DFT results

compound	space group	system	functional	remark	result
Hf3SSe3Te2	P3m1	neutral S vacancy, 36-atom cell	MS-PBEl	-	density of states within about 0.4 eV of the Fermi level 0.307 states/eV per atom
Ca₂MnI₆	-	silver incorporated on the manganese sublattice in a sheet, 1 in 4	PBEsol	-	work function 5.91 eV
trigonal Co₃AgCu₂	P3m1	(11-20)-oriented surface, 7.7 Å film	HSE06	doubtful: the run may have ended in a false, metastable or unconverged electronic or spin state	largest spin moment on one atom 2.188 μB
orthorhombic HfZr₅In₆	Immm	niobium incorporated on the zirconium sublattice (site 3 of 3), 1 in 15	r2SCAN	-	lattice constant a 4.418 Å; lattice constant b 8.883 Å; lattice constant c 13.26 Å; mean distance from the doped site to its 12 nearest neighbours 3.096 Å; change in volume per atom -0.709 %